Crystal  Symmetry  System  Functional  Computed E_gap [eV]
Cu2CaSnSe3S  Cm, No. 8  -  HSE06 hybrid DFT  1.60
Y2PdRh  P4/mmm, No. 123  -  BEEF-vdW  0.00
Sc2GeS  P63/mmc  -  r2SCAN meta-GGA  0.00
PtSbSe  Pmn2_1, No. 31  -  GGA-PBEsol  0.00
Mn2PdGe  P4/mmm  -  r2SCAN+rVV10  0.00
Mg2Zn3STe4  R3m, No. 160  +0.5% biaxial strain in the (11-20) plane  CAM-B3LYP  4.53
CdHgZn2S4  R3m, No. 160  -  DD-r2SCANH  2.00
Cs3Li3P2  R-3m, No. 166  -  evGW@r2SCAN  2.70
ScPd2Si2  I4/mmm, No. 139  -  HSE06 hybrid DFT  0.00
AgLaSn  I4/mmm, No. 139  -  HISS  0.00
NbCoPtSi2  I-4m2, No. 119  -  HSE12  0.00
TaZrWSi6  Fmm2, No. 42  -  HSE06 hybrid DFT  0.00
Zr3Ir2In3  P-62m, No. 189  -  HSE06 hybrid DFT  0.00
SrCaPb2O6  Pmc2_1, No. 26  on the lattice of SrCaTi2O6  r2SCAN meta-GGA  1.97
AlB3N4  P-4m2  +1.5% uniaxial strain along [110]  HSE06 hybrid DFT  4.69
Ag2CdSnS2Se2  Fmm2, No. 42  -  optB86b-vdW  0.00
Mg3PtSi3Ge2  P-62m  on the lattice of Mg3PtGa3Ge2  r2SCAN meta-GGA  0.00
chromium tetraboride  Immm, No. 71  -0.8% uniaxial strain along [100]  GGA-PBEsol  0.00
NbTiSi4  C2/m, No. 12  -  r2SCAN meta-GGA  0.00
CuSc3N2S2  P-4m2, No. 115  on the lattice of CuIn3N2S2  DFT-LDA  0.29
SrMgLa2  Pmm2, No. 25  on the lattice of CaMgLa2  HSE06 hybrid DFT  0.00
NaAg4Cl5  I4/mmm  +0.75% uniaxial strain along [001]  HSE06 hybrid DFT  2.63
iron trigallide  P4_2/mnm, No. 136  -  HISS  1.06
Mg2CdTe3  Cmc2_1, No. 36  -  DD-r2SCANH  3.34